Calculated properties

Ni3V2S8 [Pbam] by r²SCAN -> K/G 1.28, longitudinal sound velocity vL 4.60 km/s, transverse acoustic velocity 2.85 km/s, average speed of sound 3.14 km/s, θD 361 K, minimum lattice contribution to the thermal conductivity 0.85 W/m·K